Computed values

- YB6 [Pm-3m], Cl substituting for B (Cl_{B}), 1 of 24 replaced: HISS+SOC density of states N(E) averaged over approximately EF ± 0.4 eV 0.104 states/eV per atom
- PtPd3In4 [R3], neutral Pd interstitial, 32-atom cell: AM05 density of states N(E) averaged over approximately EF ± 0.4 eV 0.305 states/eV per atom